Calculated properties

crystal  symmetry  system  theory  shortest interatomic distance from Al in the bulk crystal (charge state -1) [Å]  Löwdin partial charge of Al in the bulk for the -1 charge state [e]
germanium (Ge)  No. 227  Ge-site Al at a perfect (undissociated) screw dislocation, Burgers vector 1/2⟨110⟩, line along ⟨110⟩, core structure: glide set, reconstructed with a double period, one defect per 16.1 Å of line  r²SCAN  2.45  0.14